Simulation summary

compound	symmetry	functional	calculated excess of the least direct gap over the band gap, by the optimally tuned hybrid [eV]
ClF₂In₃	R3	an optimally tuned hybrid (PBE-based, with a spin-orbit correction)	0.21
Be₂F₁₇H₄Li₂Lu₃NNa	P31c	an optimally tuned hybrid (PBE-based, with a spin-orbit correction)	0.00